Computed values

HSE06 hybrid DFT gives a neutral hafnium vacancy (V_Hf) in a sheet of Hf2ZrS2Se4 (27-atom simulation cell) (remark: doubtful: the cell, or its vacuum, may be too small for this result) a calculated largest energy gap near the Fermi level of 1.272 eV.
TPSSh gives Zn4SSe2Te [Amm2] a calculated largest energy gap near the Fermi level of 1.417 eV and a calculated HOMO-LUMO energy gap ΔEHL of 1.417 eV.
HSE06 hybrid DFT gives Al5As2Sb3 [Cm] a calculated largest energy gap near the Fermi level of 1.380 eV and a calculated HOMO-LUMO energy gap ΔEHL of 1.380 eV.
HSE06 hybrid DFT predicts that a neutral copper vacancy (V_Cu) in tetragonal SrCuAs [I4_1md, tetragonal] (54-atom simulation cell) (remark: doubtful) has a calculated largest energy gap near the Fermi level of 0.641 eV and a calculated HOMO-LUMO energy gap ΔEHL of 0.000 eV.
HSE06 hybrid DFT gives selenium incorporated on the phosphorus sublattice (Se_P) (next to 1 Al and 3 Ga) in monoclinic Ga6AlP2As5 [Cm, monoclinic] (substituted fraction x = 1/6) a calculated largest energy gap near the Fermi level of 1.655 eV and a calculated HOMO-LUMO energy gap ΔEHL of 0.000 eV.
r2SCAN50 predicts that monoclinic AgZn2GaSe4 [Pm, monoclinic] has a calculated largest energy gap near the Fermi level of 3.057 eV and a calculated HOMO-LUMO energy gap ΔEHL of 3.057 eV.
RS-DDH gives P substituting for C in SnC2O4 [C2/c] (1 in 12) (remark: doubtful) a calculated largest energy gap near the Fermi level of 2.664 eV.
TASK gives Si substituting for Ga (site 1 of 3) in Ga3Al4P6As [Cm] (1 in 9) a calculated largest energy gap near the Fermi level of 2.259 eV and a calculated HOMO-LUMO energy gap ΔEHL of 0.000 eV.